Computed values

formula, symmetry, theory, result, observed
Be1 Ge2 Na2 O6, "Fdd2, orthorhombic", HSE, calculated smallest valence-to-conduction band separation at the same k-point 5.43 eV; calculated band gap with SOC 5.43 eV, -
In3 Rh7, "C2/m, monoclinic", r²SCAN, density of states at the Fermi level 0.98 per eV per atom, -
Fe2 Mn3 O8, "C2/m, monoclinic", r2SCAN+U, hole effective mass perpendicular to the ab plane 1.4 m_0; effective mass of holes in the b direction 4.5 m_0; hole effective mass along the a axis 16 m_0, -
Li8 Sb2 Se1, "Immm, orthorhombic", r²SCAN, effective mass of electrons along the crystallographic c axis 0.31 m_0; electron effective mass along a 0.41 m_0; b-axis electron effective mass 0.90 m_0, -
C₂₀H₂₈MnNa₂O₂₆, "C2/m, monoclinic", r2SCAN+U+rVV10, 2p orbital population per O atom (occupied states) 4.8; barycentre of the filled part of the O 2p band referenced to the valence band edge Ev -4.57 eV, -
Sr3Ce2UN6, C2/m, r²SCAN, spin polarization at EF 98 %, -
C1 Ga1 La2 Y1, "P4/mmm, tetragonal", r²SCAN, E_f -0.40 eV atom⁻¹, -
Mo1 N6 Zr5, "C2/m, monoclinic", r²SCAN, mean atomic volume 11.7 A^3/atom, -
H4 Mg3 O9 Si2, "P6₃cm, hexagonal", r2SCAN+rVV10 shifted to the HSE06 gap, ordinary index no at 589 nm (E ⊥ c) 1.54; refractive index at 589 nm for light polarized along c 1.57, "H4 Mg3 O9 Si2 (antigorite): refractive index 1.57 (single crystal, at 589 nm, mean refractive index), refractive index 1.55 (at 589 nm, single value)"
Lu2 Pb1 Te4, "P2/m, monoclinic", r2SCAN+rVV10, b-axis electron effective mass 0.27 m_0; me* (⊥ bc) 0.49 m_0; effective mass of electrons along the crystallographic c axis 0.94 m_0, -
Cr3 W4, "P6/mmm, hexagonal", r²SCAN, ρλ along the worst axis 10.3 ×10⁻¹⁶ Ω m², -
Au2 Ge2 La1, "P4/nmm, tetragonal", r²SCAN, average interband ε₂ between 800 and 2500 nm 33, -